When a configurationally random alloy of Pt<sub>0.857</sub>W<sub>0.143</sub>Se<sub>2</sub> in P-3m1 is calculated with r2SCAN+rVV10, the mixing energy is 28.1 meV/atom, the interaction parameter is 0.689 eV per shared site, the density is 8.94 g/cm³ and the volume above Vegard's law is 2.6 %. We ran DFT (r2SCAN) on a configurationally random alloy of Sc<sub>0.938</sub>Mo<sub>0.062</sub>N in Fm-3m and found that its mixing energy is -31.7 meV/atom, its interaction parameter is -1.082 eV per shared site, its net spin moment is 0.00 μB/atom, its density is 4.59 g/cm³ and its volume above Vegard's law is -0.6 %. When a configurationally random alloy of La<sub>0.733</sub>Y<sub>0.267</sub>Ir<sub>3</sub>B<sub>2</sub> in P6/mmm is calculated with DFT (r2SCAN), the mixing energy is 3.9 meV/atom, the interaction parameter is 0.119 eV per shared site, the density is 14.56 g/cm³ and the volume above Vegard's law is 0.1 %. When a configurationally random alloy of Sr<sub>2</sub>V<sub>0.733</sub>Rh<sub>0.267</sub>O<sub>4</sub> in I4/mmm is calculated with r2SCAN+U, the mixing energy is -26.6 meV/atom, the interaction parameter is -0.951 eV per shared site, the net spin moment is 0.07 μB/atom, the density is 5.42 g/cm³ and the volume above Vegard's law is -1.0 %. When a configurationally random alloy of Mg<sub>0.877</sub>Sn<sub>0.123</sub>O in Fm-3m is calculated with DFT (r2SCAN) (remark: The cell didn't keep the structure that is given, since its atoms moved up to 1.1 Å from their sites and it was strained by 7%, so its values are those of a distorted form), the mixing energy is 93.7 meV/atom, the interaction parameter is 1.737 eV per shared site, the density is 4.11 g/cm³ and the volume above Vegard's law is 5.4 %. When a configurationally random alloy of Ni<sub>0.476</sub>Co<sub>0.524</sub>Si<sub>2</sub> in Fm-3m is calculated with DFT (r2SCAN), the mixing energy is -46.9 meV/atom, the interaction parameter is -0.565 eV per shared site, the density is 5.04 g/cm³ and the volume above Vegard's law is -0.9 %. When a configurationally random alloy of Ta<sub>0.5</sub>W<sub>0.5</sub>Se<sub>2</sub> in P6<sub>3</sub>/mmc is calculated with r2SCAN+rVV10, the mixing energy is 11.9 meV/atom, the interaction parameter is 0.143 eV per shared site, the net spin moment is 0.00 μB/atom, the density is 8.79 g/cm³ and the volume above Vegard's law is -0.6 %. We ran r2SCAN+U on a configurationally random alloy of Sr<sub>3</sub>V<sub>0.75</sub>Ti<sub>1.25</sub>O<sub>7</sub> in I4/mmm and found that its mixing energy is -3.7 meV/atom, its interaction parameter is -0.095 eV per shared site, its density is 5.11 g/cm³ and its volume above Vegard's law is 0.0 %. When a random alloy of IrRhP in Fm-3m is calculated with DFT (r2SCAN), the mixing energy is -2.9 meV/atom, the interaction parameter is -0.017 eV per shared site, the density is 12.82 g/cm³ and the volume above Vegard's law is 0.0 %. When a configurationally random alloy of Ru<sub>0.5</sub>Ti<sub>0.5</sub> in P6<sub>3</sub>/mmc is calculated with DFT (r2SCAN) (remark: The cell didn't keep the structure that is given, since the atoms of one kind of site moved 0.44 Å together, its atoms lie 0.43 Å (rms) from their sites and it was strained by 11%, so its values are those of a distorted form), the mixing energy is -373.6 meV/atom, the interaction parameter is -1.495 eV per shared site, the density is 8.38 g/cm³ and the volume above Vegard's law is -1.8 %. When a configurationally random alloy of AlRhO<sub>3</sub> in R-3c is calculated with DFT (r2SCAN), the mixing energy is 54.7 meV/atom, the interaction parameter is 0.547 eV per shared site, the density is 6.16 g/cm³ and the volume above Vegard's law is 0.9 %. When a random alloy of Ti5Se2Te2 in I4/m is calculated with DFT (r2SCAN), the mixing energy is 21.9 meV/atom, the interaction parameter is 0.197 eV per shared site, the density is 5.77 g/cm³ and the volume above Vegard's law is 0.7 %. We ran r2SCAN+rVV10 on a configurationally random alloy of LaSb<sub>0.489</sub>P<sub>0.511</sub> in Fm-3m and found that its mixing energy is 45.9 meV/atom, its interaction parameter is 0.367 eV per shared site, its density is 5.72 g/cm³ and its volume above Vegard's law is 0.1 %. When a random alloy of Ga0.875Fe0.125As in F-43m is calculated with DFT (r2SCAN) (remark: HSE06's gap comes out narrower than the semilocal one, so one of them is wrong), the mixing energy is 14.3 meV/atom, the interaction parameter is 0.262 eV per shared site, the net spin moment is 0.00 μB/atom, the density is 5.23 g/cm³ and the volume above Vegard's law is 0.6 %. We ran r2SCAN+rVV10 on a configurationally random alloy of Al<sub>0.633</sub>Mn<sub>0.367</sub>Sb in F-43m and found that its mixing energy is 27.4 meV/atom, its interaction parameter is 0.236 eV per shared site, its net spin moment is 0.73 μB/atom, its density is 4.51 g/cm³ and its volume above Vegard's law is 0.1 %. When a configurationally random alloy of Y<sub>0.75</sub>La<sub>0.25</sub>B<sub>4</sub> in P4/mbm is calculated with DFT (r2SCAN), the mixing energy is 6.8 meV/atom, the interaction parameter is 0.181 eV per shared site, the density is 4.61 g/cm³ and the volume above Vegard's law is 0.2 %.